beta-GaAlO$_3$ (C2/m), (100) surface plane, t$_{film}$ = 11.8 Å / GGA-PBE / IP 6.81 eV
ordered Mo$_{0.75}$W$_{0.25}$S$_2$, nanosheet / revPBE / IP 5.68 eV